- zinc-blende GeSi (F-43m), Mn on Ge's site: r2SCAN nearest-neighbour distance d_NN of Mn (neighbour: Si), charge +1 2.40 Å, Mn off-site displacement, q = +1 0.13 Å, nearest-neighbour distance d_NN of Mn (neighbour: Si), charge 0 2.39 Å, Mn off-site displacement, q = 0 0.02 Å, nearest-neighbour distance d_NN of Mn (neighbour: Si), charge -1 2.37 Å, Mn off-site displacement, q = -1 0.05 Å